Simulation summary

formula; symmetry; case; method; remark; result
PdCuZnAl; F-43m; (110) surface, 10.6 Å film; DFT-HSE06; doubtful: the k-mesh, or the interpolation on it, may be too coarse; density of states N(E) averaged over approximately E_F ± 0.2 eV 0.269 states/eV per atom
Nb3Sb2Te5; I-43m; Pb substituting for Sb, 1 in 8; optB86b-vdW; doubtful: it includes the strain energy of another functional's geometry; substitution energy E_sub 1.06 eV
ordered Ga0.875Al0.125Sb; Amm2; substitutional silicon on the gallium site (site 3 of 4), 1 in 14; PET-MAD-S 1.6 (machine-learned potential); -; substitution energy E_sub 1.01 eV
W2S2SeTe; Cm; atomically thin sheet, 2 layers; MS-B86bl; doubtful; E_vac − E_CBM 4.84 eV